| formula | system | theory | remark | initial-state Zn 1s binding-energy shift (relative to its element's mean in the defect-free film) [eV] | initial-state Zn 1s binding-energy shift (relative to the same atom without the defect) [eV] |
|---|---|---|---|---|---|
| a-GaZnO (Ga:Zn = 2:1) | Zn atom (bonded to 4 O; 2.85 Å from the defect) at interstitial H (charge +1; as a hydroxyl; nearest metals Ga at 2.4 Å, Zn at 2.5 Å, Ga at 2.7 Å, Ga at 2.8 Å and Zn at 2.8 Å) | r2SCAN meta-GGA | not checked against measurements; a learned potential made the glass; without the cell's charged background, about 0.2 eV higher per unit of positive charge; with the core hole its sign may differ | 0.21 | 0.60 |
| amorphous InGaZnO4 of low density (5.53 g/cm³) | Zn atom (bonded to 4 O; 3.25 Å from the defect) at an O vacancy holding two H (charge 0; as two H on metals; the missing O was bonded to 3 In and 1 Ga; nearest metals Ga at 1.9 Å, In at 2.3 Å, In at 2.4 Å, In at 2.8 Å and In at 3.6 Å) | r2SCAN meta-GGA | not checked against measurements; a learned potential made the glass; includes a lasting rearrangement of the glass; with the core hole its sign may differ | -0.07 | -0.61 |
| a-InZnO (In:Zn = 1:3) | Zn atom (bonded to 5 O; to 4 O without the defect; 2.43 Å from the defect) at interstitial H (charge -1; as a hydroxyl; nearest metals Zn at 2.2 Å, Zn at 2.3 Å, Zn at 2.4 Å, Zn at 2.6 Å and In at 2.8 Å) | r2SCAN meta-GGA | not checked against measurements; a learned potential made the glass; it may ionize in a larger cell; metals trap two of the electrons, and in HSE06 such forms are almost never as stable as charge +1; without the cell's charged background, about 0.2 eV higher per unit of positive charge; with the core hole its sign may differ | -0.35 | -0.65 |
| amorphous In-Ga-Zn-O (In:Ga:Zn = 5:1:6) | Zn atom (bonded to 4 O; 3.49 Å from the defect) at an O vacancy holding one H (charge +1; as H on metal; the missing O was bonded to 3 In; nearest metals In at 2.1 Å, In at 2.3 Å, In at 2.6 Å, In at 2.9 Å and In at 3.3 Å) | r2SCAN meta-GGA | not checked against measurements; a learned potential made the glass; without the cell's charged background, about 0.2 eV higher per unit of positive charge; with the core hole its sign may differ | -0.54 | 0.00 |
| amorphous In-Ga-Zn oxide (In:Ga:Zn = 2:1:1) | Zn atom (bonded to 4 O; 3.63 Å from the defect) at interstitial H (charge +1; as a hydroxyl; nearest metals Ga at 2.3 Å, In at 2.4 Å, Ga at 2.5 Å, Ga at 2.8 Å and In at 3.0 Å) | r2SCAN meta-GGA | not checked against measurements; a learned potential made the glass; without the cell's charged background, about 0.2 eV higher per unit of positive charge; with the core hole its sign may differ | 0.40 | 0.08 |
| amorphous In-Ga-Zn-O (In:Ga:Zn = 2:1:3) | Zn atom (bonded to 4 O; to 3 O without the defect; 2.99 Å from the defect) at an O vacancy holding one H (charge +1; as H on metal; the missing O was bonded to 2 In, 1 Ga and 1 Zn; nearest metals In at 2.1 Å, In at 2.3 Å, Ga at 2.3 Å, Zn at 3.0 Å and Zn at 3.4 Å) | r2SCAN meta-GGA | not checked against measurements; a learned potential made the glass; without the cell's charged background, about 0.2 eV higher per unit of positive charge; with the core hole its sign may differ | 0.57 | -0.36 |
| amorphous In-Ga-Zn-O (In:Ga:Zn = 1:3:2) | Zn atom (bonded to 4 O; 3.52 Å from the defect) at an O vacancy holding two H (charge 0; as two H on metals; the missing O was bonded to 2 In and 1 Ga; nearest metals In at 1.8 Å, Ga at 1.8 Å, In at 2.3 Å, Ga at 3.1 Å and Ga at 3.2 Å) | r2SCAN meta-GGA | not checked against measurements; a learned potential made the glass; with the core hole its sign may differ | 0.30 | -0.12 |
| a-GaZnO (Ga:Zn = 1:1) | Zn atom (bonded to 4 O; 3.47 Å from the defect) at interstitial H (charge -1; as a hydroxyl; nearest metals Ga at 2.3 Å, Zn at 2.5 Å, Zn at 2.8 Å, Zn at 2.9 Å and Zn at 3.0 Å) | r2SCAN meta-GGA | not checked against measurements; a learned potential made the glass; metals trap two of the electrons, and in HSE06 such forms are almost never as stable as charge +1; includes a lasting rearrangement of the glass; without the cell's charged background, about 0.2 eV higher per unit of positive charge; with the core hole its sign may differ | -0.02 | 0.00 |
| a-GaZnO (Ga:Zn = 1:5) | Zn atom (bonded to 3 O; to 4 O without the defect; 2.48 Å from the defect) at an O vacancy (charge +2; the missing O was bonded to 4 Zn; nearest metals Zn at 2.4 Å, Zn at 2.5 Å, Zn at 2.5 Å, Zn at 2.7 Å and Zn at 3.6 Å) | r2SCAN meta-GGA | not checked against measurements; a learned potential made the glass; without the cell's charged background, about 0.2 eV higher per unit of positive charge; with the core hole its sign may differ | 0.90 | 1.08 |
| amorphous In-Ga-Zn oxide (In:Ga:Zn = 1:1:4) | Zn atom (bonded to 4 O; 3.69 Å from the defect) at interstitial H (charge -1; as a hydroxyl; nearest metals Zn at 2.4 Å, Zn at 2.4 Å, Ga at 3.1 Å, In at 3.4 Å and Ga at 3.4 Å) | r2SCAN meta-GGA | not checked against measurements; a learned potential made the glass; metals trap two of the electrons, and in HSE06 such forms are almost never as stable as charge +1; without the cell's charged background, about 0.2 eV higher per unit of positive charge; with the core hole its sign may differ | -0.29 | 0.13 |
| amorphous In-Ga-Zn oxide (In:Ga:Zn = 1:3:6) | Zn atom (bonded to 4 O; 3.69 Å from the defect) at an O vacancy holding two H (charge +2; as one H on metal and a hydroxyl; the missing O was bonded to 1 In, 1 Ga and 2 Zn; nearest metals Ga at 1.9 Å, Zn at 2.0 Å, Zn at 2.2 Å, In at 3.1 Å and Ga at 3.5 Å) | r2SCAN meta-GGA | not checked against measurements; a learned potential made the glass; without the cell's charged background, about 0.2 eV higher per unit of positive charge; with the core hole its sign may differ | 0.14 | 0.10 |